- S1 Sn1 Te7 Zr3 (P3m1), (0001)-plane biaxial strain: -3.6%, cell clamped out of plane: M06-SX calculated band gap 0.00 eV
- Hf1 O6 Si1 Sn2 (R3): rVV10 lowest optical phonon at the zone centre (negative if imaginary) 109.2 cm⁻¹
- SiGe (R-3m): HSE03 volume 21.5 Å³ per atom
- InAl2N2P (Cm): HSE06 hybrid DFT density of states within about 0.4 eV of the Fermi level 0.041 states/eV per atom